Calculated properties

- Cu2AlBS4 (I-4): HSE06 hybrid DFT calculated smallest direct gap 3.00 eV
- V₃Li₂O₇ (No. 12): r2SCAN+U density 3.86 g/cm³, decomposition energy ΔEd (compound minus competing phases) 125 meV atom⁻¹
- WTaK₂O₆ (No. 139): r2SCAN meta-GGA bulk elastic modulus 217 GPa
- TcFe₂Si (No. 139): DFT (PBE) magnetic moment per atom 0.70 Bohr magnetons per atom
- pyrite-type silicon diphosphide: r2SCAN meta-GGA density 3.18 g/cm³, decomposition energy ΔEd (compound minus competing phases) 14 meV atom⁻¹, cohesive energy Ec 3.96 eV per atom, DOS at EF 0.12 per eV per atom
- Au₂KCsCl₆ (No. 119): HSEsol E_f -1.10 eV per atom
- TlSbO₃ (No. 57): r2SCAN+rVV10 density 7.40 g/cm³, decomposition energy ΔEd (compound minus competing phases) 275 meV atom⁻¹, cohesive energy Ec 3.89 eV per atom
- CsIn3As2Te2 (I-4m2), start: r²SCAN: G₀W₀@r2SCAN G0W0-corrected r2SCAN minimum direct band gap 1.20 eV, G₀W₀/r²SCAN gap difference Eg(direct) − Eg(fundamental) 0.00 eV
- V₃Ag₂Na₃F₂₂ (No. 2): r2SCAN+U+rVV10 E_f -2.58 eV per atom
- PtBaSb (No. 187): r2SCAN meta-GGA density 8.42 g/cm³, decomposition energy ΔEd (compound minus competing phases) -64 meV atom⁻¹, cohesive energy Ec 4.50 eV per atom, DOS at EF 0.62 per eV per atom
- UOCl₃ (No. 136): r2SCAN+rVV10 bulk elastic modulus 25 GPa
- RbTl3PbS3 (P21/m): r2SCAN+rVV10 bulk elastic modulus 22 GPa